Computed values

Compound	Symmetry	Functional	K0 [GPa]
CrCoNi₃	Cm, no. 8	PBEsol	241
Al₄NP₃	Amm2, no. 38	PBEsol	98
Sn₂TaSb₃O₁₂	P1, no. 1	MACE-MPA-0 (machine-learned potential)	90
Mo₂SiGe	Cmmm, no. 65	PBEsol	200
InGa₃Al₂P₆	P3m1, no. 156	PET-OMat-S (machine-learned potential)	74
Ti2CuAl3	Cmmm	HSE06	120
RuIr₂Ag	P3m1, no. 156	HSE06	254
LuScS₂O₆ClF	Pm, no. 6	PBEsol	51